compound & symmetry & functional & remark & alloy formation energy referenced to the Fm$\bar{3}$m phases of palladium and iridium [meV per atom] \\
\hline
Ir$_3$Pd & Pm$\bar{3}$m & PW91 & doubtful: it includes the strain energy of another functional's geometry & 176.6 \\